Calculated properties

Compound & Space group & Method & Onset of direct absorption at 1 per μm [eV] & Theoretical onset above band gap [eV] & Onset of direct absorption at 10 per μm [eV] & Direct absorption at 589 nm [per μm] & Efficiency of an ideal solar cell 0.5 μm thick by direct absorption [%] \\
\hline
HgTlCsCl₄ & No. 11 & r²SCAN+rVV10 shifted to the HSE06 gap & 4.02 & 0.16 & 4.18 & 0.00 & 0.0 \\
MnCsCl₃ & No. 166 & r²SCAN+U+rVV10 shifted to the HSE06 gap & 5.37 & 0.00 & 5.87 & 0.00 & 0.0 \\
NaSn₂P₃O₁₂ & No. 148 & r²SCAN shifted to the HSE06 gap & 6.51 & 0.75 & 7.07 & 0.00 & 0.0 \\
Rb₃YAs₂O₈ & No. 164 & r²SCAN shifted to the HSE06 gap & 6.66 & 0.89 & 7.01 & 0.00 & 0.0 \\
CaVP4O12 & C2/c & r²SCAN+U shifted to the HSE06 gap & 4.80 & 0.85 & 8.58 & 0.00 & 0.0 \\
LaZnFeTiO6 & Pc & r²SCAN+U shifted to the HSE06 gap & 3.85 & 0.05 & 4.28 & 0.00 & 0.2 \\
C2H6N2O & P212121 & r²SCAN+rVV10 shifted to the HSE06 gap & 6.08 & 0.02 & 6.09 & 0.00 & 0.0 \\
C₉H₁₁NO₄S & No. 4 & r²SCAN+rVV10 shifted to the HSE06 gap & 5.26 & 0.10 & 5.28 & 0.00 & 0.0 \\